Calculations on the point defect Au_Cd (site 2 of 2) in ordered Cd0.5Mg0.25Zn0.25Te (I-4, #82) (1 in 8) with MACE-MPA-0+D3(BJ) (machine-learned potential) yield a substitutional energy of 1.0 eV.
With DFT-PBE, we obtain for the point defect Al_Zn in IGZO (InGaZnO4) (R3m, #160) (1 in 4) a substitutional energy of -2.9 eV.
With rVV10, we obtain for Sb substituting for Ge in GeBi2Te4 (R3m) (1 in 4) a substitutional energy of 0.3 eV.
With DFT-r2SCAN, we obtain for the point defect P_S (site 2 of 2) in tungsten sulfoselenide (WSeS) (P-6m2, #187) (1 in 12) (remark: doubtful: it includes the strain energy of another functional's geometry) a substitutional energy of 1.8 eV.
Calculations on As substituting for Se in trigonal Se (P3121) (1 in 27) with DFT-PBE (remark: doubtful) yield a substitutional energy of 0.2 eV.
Calculations on the point defect Fe_Ga (site 1 of 2) in ordered In0.5Ga0.5Se (P3m1, #156) (1 in 8) with optB88-vdW (remark: doubtful: it includes the strain energy of another functional's geometry) yield a substitutional energy of 1.8 eV.
With PBE+D3(BJ), we obtain for the point defect S_N in germanium nitride (Ge3N4) (I-43d, #220) (1 in 16) (remark: doubtful: it includes the strain energy of another functional's geometry) a substitutional energy of 2.5 eV.
With DFT-r2SCAN, we obtain for the point defect P_S (site 2 of 4) in ordered W0.75Mo0.25S2 (P-6m2, #187) (1 in 24) (remark: doubtful: it includes the strain energy of another functional's geometry) a substitutional energy of 1.9 eV.
Calculations on the point defect Se_I in α-titanium nitride iodide (1 in 8) with PBE+D3(BJ) yield a substitutional energy of 1.3 eV.
Calculations on the point defect Mo_Ru in Ru2CoNiAl4 (R-3m, #166) (1 in 8) with DFT-r2SCAN (remark: doubtful: it includes the strain energy of another functional's geometry) yield a substitutional energy of 2.6 eV.
With PET-OMAD-S (machine-learned potential), we obtain for the point defect W_Hf in Hf2CN (R-3m, #166) (1 in 14) a substitutional energy of 3.0 eV.
Calculations on the point defect Al_Sn (site 2 of 2) in SnSi2Ge3 (P1, #1) (1 in 4) with rev-vdW-DF2 (remark: doubtful: it includes the strain energy of another functional's geometry) yield a substitutional energy of -0.2 eV.
With DFT-PBEsol, we obtain for P substituting for As in ThCr2Si2-type BaRh2As2 (I4/mmm) (1 in 10) a substitutional energy of -0.5 eV.
Calculations on the point defect Se_As (site 2 of 7) in ordered In0.75Ga0.25P0.125As0.875 (Pm, #6) (1 in 14) with PET-OMat-S (machine-learned potential) yield a substitutional energy of -0.5 eV.
With PET-OMat-S (machine-learned potential), we obtain for the point defect S_N in Sc3NTe3 (P-62m, #189) (1 in 4) a substitutional energy of 0.6 eV.
Calculations on the point defect Ti_Nb (site 2 of 3) in ordered Ta0.5Nb0.5C (P1, #1) (1 in 6) with PET-MAD-S 1.6 (machine-learned potential) yield a substitutional energy of -1.0 eV.
With DFT-PBE, we obtain for Zn substituting for Sb in BiSbSeTe2 (R3m) (1 in 7) (remark: doubtful: it includes the strain energy of another functional's geometry) a substitutional energy of 0.4 eV.
Calculations on the point defect In_Sn (site 2 of 2) in TiSn3Se8 (P-3m1, #164) (1 in 9) with DFT (LDA) yield a substitutional energy of 0.2 eV.
Calculations on the point defect Sb_Sn in ordered Sn0.125Ge0.875 (Amm2, #38) (1 in 4) with DFT-r2SCAN yield a substitutional energy of 0.6 eV.
With DFT (LDA), we obtain for the point defect W_Zr (site 1 of 2) in ordered Hf0.25Zr0.5Ti0.25Si (Pm, #6) (1 in 8) (remark: doubtful: it includes the strain energy of another functional's geometry) a substitutional energy of 2.0 eV.
Calculations on Mn substituting for Ti in ZrTiH2 (Pmmm) (1 in 8) with DFT-PBE (remark: doubtful: it includes the strain energy of another functional's geometry) yield a substitutional energy of 1.0 eV.
With DFT-r2SCAN, we obtain for the point defect Cd_Bi in sodium bismuth fluoride (NaBiF4) (R-3m, #166) (1 in 4) a substitutional energy of 2.3 eV.
Calculations on the point defect Sc_Nb in ordered Ta0.5Nb0.5SSe (P-6m2, #187) (1 in 4) with rev-vdW-DF2 (remark: doubtful: it includes the strain energy of another functional's geometry) yield a substitutional energy of -0.6 eV.
Calculations on the point defect Ge_B in KBBF (KBe2BO3F2) (R32, #155) (1 in 4) with DFT-PBE yield a substitutional energy of 4.6 eV.